crystal, system, functional, entropy change of the reaction at 298 K and 1 bar [J/(mol K)], zero-point energy difference (products minus reactants) [kJ/mol]
gas-phase reaction Ru(C2H5)Cp(CO)2 + SiH(OSiH3)3 → RuH(C2H5)(CO)2 + Si(OSiH3)3(cyclo[CHCHCHCHCH]), second reactant: a molecular model of a hydride; surface modeled: silica, ωB97X-D3(BJ) (ωB97X-V for some structures), 14.2, -8.8
the gas-phase protolysis In(CH3)3 + PH3 → In(CH3)2(PH2) + CH4, -, ωB97X-D3(BJ), -9.7, 7.8
gas-phase reaction Nb(N(CH3)2)5 + CH3 → Nb(CH3NCH2)(N(CH3)2)4 + CH4, -, ωB97X-D3(BJ), 23.5, 3.6
gas-phase reaction RuCp2 + Si(OH)(OSiH3)3 → RuCp(OH) + Si(OSiH3)3(cyclo[CHCHCHCHCH]), second reactant: a molecular model of a lone silanol; surface modeled: silica, ωB97X-D3(BJ), 24.4, -3.9